TiWSi(001) (Pnma) / DFT-r2SCAN / WF 4.5 eV
MnP-type RhAs / DFT-r2SCAN / shear modulus of elasticity 69 GPa / Young's modulus 182 GPa
SrCa(O₂)₂ (C2) / DFT-r2SCAN / density ρ 3.83 g/cm3 / energy relative to competing phases 18 meV per atom / cohesive energy (E_coh) 4.65 eV/atom
L10 NiPt (P4/mmm), (101) surface / DFT-r2SCAN (remark: on (101), S next to Ni, H to Ni and Pt) / dissociative chemisorption energy of H₂S with fragments on neighbouring sites at the r²SCAN level -1.60 eV
BeCdSi₂P₄(110) (I4̄) / DD-RSH-CAM, as a correction to r²SCAN (remark: from the mean of two faces 0.4 eV apart) / ionization energy (IE) calculated with the DD-RSH-CAM hybrid functional 5.88 eV / E_vac − E_CBM (DD-RSH-CAM) 3.81 eV
Cs₂₄Cr₇VO₂₈ (P1) / DFT-HSE06 (remark: the magnetic order is undecided) / largest site-resolved magnetic moment 2.10 Bohr magnetons / magnetization 0.02 T / energy of the lowest non-ferromagnetic order relative to the ferromagnetic state -28 meV per magnetic atom
KAg3Cu4Al8Te16 (I-4), (114) surface / DFT-r2SCAN / surface energy γ 0.3 J/m2
Ni2GeO4 (Fd-3m), neutral O vacancy / r²SCAN+U / vacancy-induced change in total magnetic moment 0.00 Bohr magnetons
ZrPd5Si (P4/mmm) / DFT-r2SCAN (remark: −0.76 eV on another face) / hydrogen adsorption energy calculated with the r²SCAN functional -0.41 eV
MgZrO₃ (R3c) / the study of doping limits (r²SCAN, against HSE06's band edges) / n-type pinning energy below the CBM 0.987 eV / p-type pinning level E_pin − E_VBM 2.21 eV
CdIn2GeN4 (I-42m) / G₀W₀@r²SCAN (with r²SCAN's spin-orbit coupling added) / minimum vertical band gap from one-shot GW with spin-orbit coupling 1.04 eV / theoretical energy of the minimum direct gap above Eg in G₀W₀ with SO coupling 0.00 eV
VS₃ (P1̄), non-spin-polarized / r²SCAN+rVV10 / V/N 17 Å³ per atom